Simulation summary

ScZn2Al3 [P6/mmm] by HSE -> volume per atom 17.5 Å³ per atom
rhombohedral Ti2GaC [R3m, #160] by BLYP -> calculated energy band gap 0.00 eV